Calculated properties

r²SCAN-D4//ωB97X-D3(BJ) run on gas-phase ion-pair formation e⁻ + GeCl3(SMe) → GeCl2(SMe)⁺ + Cl⁻ + e⁻ (remark: not checked against measurements) finished: thermochemical threshold energy at 0 K = 7.82 eV